bare Al(111) surface, Cl atom (in Cl2HSi; bonded to Si) of reacted SiHCl3 (split into Cl2HSi (on Al) and Cl (on Al)), surface concentration Γ = 0.91 nm⁻² / RPBE ΔSCF on r²SCAN+rVV10 geometries (remark: not checked against measurements; other products may be lower) / BE(Cl 2p3/2) + Φ(adsorbate-free surface) − BE(Cl 2p3/2, Cl bonded to Si in SiHCl3 gas) -3.25 eV